AuCa3Pd2 (#123) by rMS-RPBEl (remark: doubtful: it includes the strain energy of another functional's geometry) => enthalpy of formation -0.60 eV atom⁻¹
F6MnSn (#225) by r2SCAN meta-GGA (remark: not the ground state) => enthalpy of formation -2.81 eV atom⁻¹
Ba4I2STe (#10) by DFT (PBEsol) => volume 38.3 Å³ per atom
ordered In0.75Ga0.25P0.75Sb0.25 (#160), ε = +3% along [1-100], all other strain components zero by r2SCAN meta-GGA => calculated minimum direct band gap 0.191 eV
AuCaP2Pd (#119) by DFT (PBEsol) (remark: without LO-TO splitting) => highest-frequency Γ mode without LO–TO splitting 451 cm⁻¹
Cd2Cu2HgS5 (#160) by DFT (PBEsol) => min. optical phonon freq. at Γ (imag. as negative) 23.32 cm⁻¹
PdAg3 (Pm-3m) by DFT (PBEsol) => ρ(300 K) 2.0 μΩ cm
AgAlSe3SiTe (#1) by r2SCAN meta-GGA => calculated density 4.734 g/cm^3, average nearest-neighbor distance 2.399 Å, lattice constant a 5.847 Å, b-axis lattice constant 6.011 Å, cell parameter along the c axis 6.635 Å, mean nearest-neighbour (NN) distance of tellurium for a coordination number of 3 2.637 Å